Calculated properties

Calculations on Ba4Zn4Al (P42/n) with r2SCAN yield a formation energy from the elements of -0.1 eV atom⁻¹.
Calculations on TcCsH2F8 (P-1, triclinic) with r²SCAN shifted to the HSE06 gap yield a static refractive index n(0) of 1.53, an optical dielectric constant of 2.33, a refractive index n (λ = 589 nm) of 1.55, a zero-frequency electronic birefringence Δn(0) of 0.080, a birefringence Δn at 589 nm of 0.100 and a threshold energy for direct absorption of 1 per micrometer of 2.36 eV.